crystal; space group; system; theory; remark; result
ordered Hf0.5Zr0.5O2; Pc, #7; Pt_Hf defect, spin-polarized, total moment 0 μB at charge state -2 and 1 μB at charge state -3, not the lowest-energy structure but a metastable one at charge state -3; hybrid DFT (HSE06); "one charge is never the lowest (negative U); such values missed their lab check"; "relaxation energy (charge -2, from the geometry of charge -3) 1.50 eV; Huang Rhys factor (charge -2, from the geometry of charge -3) 30; effective phonon energy (charge -2, along the -2/-3 configuration coordinate) 46 meV; relaxation energy (charge -3, from the geometry of charge -2) 1.29 eV; Huang Rhys factor (charge -3, from the geometry of charge -2) 30; effective phonon energy (charge -3, along the -2/-3 configuration coordinate) 38 meV"
Pca21-phase Hf0.5Zr0.5O2 doped with 6.25% La and 6.25% Ga (cation-site basis) and containing 3.12% compensating O vacancies (O-site basis); -; fully relaxed (zero stress), one Hf14Zr14La2Ga2O62 SQS realization, single ferroelectric domain, Voigt axes 1 ∥ long lattice vector and 3 ∥ P counted from fluorite; DFT-PBEsol; not checked against measurements; "piezoelectric constant e33 -1.24 C/m²; piezoelectric constant e31 -1.04 C/m²; piezoelectric constant e32 -1.34 C/m²; piezoelectric constant e15 -0.12 C/m²; piezoelectric constant e24 0.48 C/m²"
TaN (tantalum nitride); P-6m2, #187; Ru diffusing by the vacancy mechanism, Ta-site species + V_Ta pair, chemical-potential range cut off by elemental precipitation or spontaneous vacancies, stability against other compounds not imposed; RPBE on r2SCAN geometries; "the same calculation in r2SCAN missed its lab check; diffusion in real samples may be far faster"; "activation energy of diffusion with equilibrium vacancies (Ta-rich) 5.32 eV; activation energy of diffusion with equilibrium vacancies (N-rich) 3.43 eV"
a parallel bilayer of WS2 on MoS2 in AbA AbA stacking; -; sites lettered from the bottom, anions in capitals, strained to a common lattice; optB86b-vdW; not checked against measurements; electrostatic potential step (vacuum above minus below) 15.3 mV
theta-Al2O3; C2/m; interstitial H next to interstitial H, charge 0, Cs symmetry; PBEsol at r2SCAN's lattice; -; bond length H-H (at the defect) 0.763 Å
5-layer stack of WSe2 in AbA BcB CbC AcA CaC stacking; -; registry given bottom first, anions in caps; DFT (LDA); not checked against measurements; "valence band maximum relative to the vacuum above -5.021 eV; conduction band minimum relative to the vacuum above -4.072 eV"
the gas-phase dissociation MoO(NH2)⁺ → MoO⁺ + NH2; -; -; ωB97M-V//ωB97X-D3(BJ); "not checked against measurements; a ground state's spin is unsure"; dissociation energy at 0 K 4.01 eV
aqueous conversion of [MoF6(H2O)] (capped trigonal prismatic, singlet) to [MoF6] (octahedral, singlet); -; water gained or lost referenced to the liquid; LC-ωPBE-D3(BJ)/SMD//B3LYP-D4 with no outer waters; not checked against measurements; standard Gibbs energy change at 25 °C -12.1 kJ/mol